| compound | case | method | remark | log10(net TOF / s⁻¹) at 150 °C, without competing reactions | log10(net TOF / s⁻¹) at 250 °C, without competing reactions | log10(net TOF / s⁻¹) at 350 °C, without competing reactions | log10(net TOF / s⁻¹) at 450 °C, without competing reactions |
|---|---|---|---|---|---|---|---|
| clean amorphous HfO2 | reaction Ru(PhEt)(Et-chd) → Ru(PhEt)* + Et-chd (Ru(PhEt)(Et-chd) = (1-ethyl-1,4-cyclohexadiene)(ethylbenzene)ruthenium), 1.19 nm² periodic slab, gas held at 10 Pa | transition-state theory on r2SCAN+rVV10 | this method missed its lab check on sticking probabilities; a lower path may exist; crowded by its periodic images; one patch of a glass that a learned potential made | -3.6 | -0.1 | 1.1 | 1.1 |